Simulation summary

With r²SCAN, we obtain for the monoclinic SrPdIn4(100) surface in P2_1/m (8.8 Å film) a mean nearest-neighbor separation of 2.860 Å, an extent of the slab's atomic coordinates along the surface normal of 7.641 Å and a min. internuclear distance of 2.680 Å.
Calculations on monoclinic Ru2Al3Ga in C2 with GGA-PBEsol (remark: doubtful: the gap is so narrow that the bands may be crossed or inverted) yield a computed electronic band gap of 0.08 eV.
With PET-OMat-S (machine-learned potential), we obtain for the hexagonal Sc3CuZn3Si2(10-10) surface in P-62m (5.5 Å film) a surface energy of 1.54 J/m².
Calculations on Co_Mn[0] in tetragonal MnCoSi2 in P4/mmm (32-atom cell) with r²SCAN yield a density of electronic states g(E) within roughly 0.4 eV on either side of the Fermi level of 0.363 states/eV per atom.
Calculations on monoclinic K2CeAg2S4 in C2/m with r²SCAN yield a mean bond length at the Ag site for 4-fold coordination of 2.590 Å.
With GGA-PBEsol, we obtain for the trigonal CoPt2Ni3(11-20) surface in P3m1 (7.9 Å film) a magnetic moment of 0.79 μB/atom.
Calculations on the (010) surface of Ti2Ru in Cmcm (19.8 Å film) with BEEF-vdW yield a work function Φ of 4.54 eV.
Calculations on a sheet of Pt3Sn2SeS9 in Cm (2 layers) with HSE06+D3(BJ) yield a computed minimum direct band gap of 1.991 eV.
Calculations on tetragonal VW8 in I4/mmm with r2SCAN+rVV10 yield a density of electronic states g(E) within roughly 0.2 eV on either side of the Fermi level of 0.380 states/eV per atom.
Calculations on a sheet of orthorhombic Mo2STe3 in Pmn2_1 (1 layer) with evGW0@r2SCAN yield a computed minimum direct band gap of 1.953 eV.
With GGA-PBEsol, we obtain for Sc_Sr in cubic BaSrTiNbO6 in F-43m (1 in 4) (remark: doubtful: the result may have an error that comes from the set-up or the analysis) an average of the 12 shortest interatomic distances from the doping site of 2.767 Å.
Calculations on Ir_Si[0] (site 2 of 2) in tetragonal SrCaIr2Si2 in P4mm (24-atom cell, from the pure elements) with r²SCAN yield a formation energy E_f of 2.57 eV.
Calculations on orthorhombic TaNb2Mo2Si10 in Fmmm with HSE yield a density of electronic states g(E) within roughly 0.4 eV on either side of the Fermi level of 0.227 states/eV per atom.
Calculations on the (100) surface of Fe2PtNi in I4/mmm (7.3 Å film) with LDA yield a density of electronic states g(E) within roughly 0.2 eV on either side of the Fermi level of 1.169 states/eV per atom, a spin polarization around the Fermi energy of -58.32 % and a largest local spin magnetic moment μ_spin of 2.952 Bohr magnetons.
Calculations on Ga_Zn (6-fold site) in hexagonal SrZn5 in P6/mmm (1 in 30) with r²SCAN yield an a-axis length of 5.483 Å, a c-axis length of 4.207 Å, an average of the 6 shortest interatomic distances from the doping site of 2.649 Å and a ΔV_atom/V_atom of 0.301 %.
Calculations on Ta_Hf (next to 5 Hf, 4 Rh and 4 Zr) in tetragonal Hf3ZrRh2 in P4mm (1 in 12) with HSE yield a density of electronic states g(E) within roughly 0.4 eV on either side of the Fermi level of 0.524 states/eV per atom.